First-principles data

According to rev-vdW-DF2, YGaCCl$_{2}$ (R3m, #160) has an E$_{f}$ of -1.06 eV per atom.